When the transition-state structure for H diffusing into the Ru(101̄1) slab (the most weakly bound atom of an adsorbed layer of 15.1 H atoms/nm² (10 per cell), with the others left on the surface, between its most stable site up to 2.15 Å deep and that 2.15 to 4.3 Å deep) is calculated with rev-vdW-DF2, the vertical offset of H above the highest atoms of the clean substrate is -1.36 Å, the distance from the hydrogen atom to its nearest ruthenium neighbor is 1.65 Å, the d(H–H) to the nearest other atom of the adlayer is 2.90 Å and the Bader net atomic charge Q(H) is -0.19 e.
When H substituting for one Si atom at a depth of 5.0 Å in Si/Ti-terminated TiSi(210) (axes b < c < a, H sits at the side of the vacancy, whose formation is included) is calculated with rev-vdW-DF2, the vertical offset of H above the highest atoms of the clean substrate is -4.73 Å, the shift of H from its lattice site is 1.04 Å, the distance from the hydrogen atom to its nearest titanium neighbor is 1.87 Å, the Bader net atomic charge Q(H) is -0.60 e and the maximum host-atom displacement is 0.21 Å.
When H-substituted ScSi(010) (Sc-terminated, one Sc → H, site depth 2.6 Å) (axes c < a < b, H sits at the side of the vacancy, whose formation is included) is calculated with rev-vdW-DF2 (remark: run without spin, though it may be magnetic), the vertical offset of H above the highest atoms of the clean substrate is -3.58 Å, the shift of H from its lattice site is 2.30 Å, the distance from the hydrogen atom to its nearest scandium neighbor is 2.04 Å, the distance from the hydrogen atom to its nearest silicon neighbor is 2.44 Å, the Bader net atomic charge Q(H) is -0.55 e and the maximum host-atom displacement is 0.10 Å.
We ran rev-vdW-DF2 on the transition state for diffusion of H into the Mo/Si-terminated tetragonal MoSi2(110) surface (the most weakly bound atom of an adsorbed layer of 9.3 H atoms/nm² (5 per cell), with the others left on the surface, between its most stable site up to 2.15 Å deep and that 2.15 to 4.3 Å deep) and found that its vertical offset of H above the highest atoms of the clean substrate is -2.25 Å, its distance from the hydrogen atom to its nearest silicon neighbor is 1.62 Å, its distance from the hydrogen atom to its nearest molybdenum neighbor is 1.71 Å, its d(H–H) to the nearest other atom of the adlayer is 3.71 Å and its Bader net atomic charge Q(H) is -0.71 e.
We ran rev-vdW-DF2 on atomic H on the Al-terminated θ-CuAl2(001) surface (1.4 H atoms/nm², most stable site) and found that its vertical offset of H above the highest atoms of the clean substrate is 1.95 Å, its distance from the hydrogen atom to its nearest aluminum neighbor is 1.61 Å and its Bader net atomic charge Q(H) is -0.68 e.
We ran rev-vdW-DF2 on subsurface interstitial H under the Si-terminated PtSi(011) surface (axes b < a < c, the most weakly bound atom of an adsorbed layer of 10.1 H atoms/nm² (8 per cell), with the others left on the surface, most stable site 2.37 to 4.73 Å deep) and found that its vertical offset of H above the highest atoms of the clean substrate is -5.42 Å, its distance from the hydrogen atom to its nearest platinum neighbor is 1.75 Å, its distance from the hydrogen atom to its nearest silicon neighbor is 1.96 Å, its d(H–H) to the nearest other atom of the adlayer is 6.85 Å and its Bader net atomic charge Q(H) is -0.12 e.
When the saddle point for H diffusing into ferromagnetic Ni(111) (the most weakly bound atom of an adsorbed layer of 10.5 H atoms/nm² (5 per cell), with the others left on the surface, between its most stable site on the surface and that up to 2.15 Å deep) is calculated with rev-vdW-DF2, the vertical offset of H above the highest atoms of the clean substrate is -0.06 Å, the distance from the hydrogen atom to its nearest nickel neighbor is 1.52 Å, the shortest distance from the H atom to another H atom is 1.97 Å, the d(H–H) to the nearest other atom of the adlayer is 1.97 Å, the Bader net atomic charge Q(H) is -0.20 e and the Δm_tot of the slab is -2.4 μB.
We ran rev-vdW-DF2 on H at a subsurface interstitial site of the Al-terminated γ-phase TiAl(110) surface (indices of the four-atom cell, the most weakly bound atom of an adsorbed layer of 10.2 H atoms/nm² (7 per cell), with the others left on the surface, most stable site 2.15 to 5 Å deep) and found that its vertical offset of H above the highest atoms of the clean substrate is -5.54 Å, its distance from the hydrogen atom to its nearest titanium neighbor is 1.98 Å, its distance from the hydrogen atom to its nearest aluminum neighbor is 2.08 Å, its d(H–H) to the nearest other atom of the adlayer is 5.52 Å and its Bader net atomic charge Q(H) is -0.91 e.